* thermal ALD of Ru on Ru(10-15) from Ru(Me-amd)2(CO)2, then SiH4, doses: 10 Pa for 2 s then 100 Pa for 10 s, with 5 s purges, Me-amd: N,N'-dimethylacetamidinate: a mean-field microkinetic model on r2SCAN+rVV10//rev-vdW-DF2 (worse than guessing on published processes) (remark: this model missed its lab check; every site acts as a step edge in the model; the precursor already loosens a ligand as it lands; the model has no sink for the precursor's carbon, so any that stays limits growth; saturation is unsure, as dense layers rebuild the surface; no growth of Ru, with solid Ru2Si3 favoured; that may be false, as this functional puts deposition too far uphill; not yet steady) net growth per cycle (GPC) of Ru at 200 °C 0.00 atoms/nm², net growth per cycle (GPC) of Ru at 400 °C 0.00 atoms/nm²